Calculated properties

With DFT (r2SCAN), we obtain for rhombohedral Li2Cd2Zn (No. 166) a volume of 17.1 Å³/atom.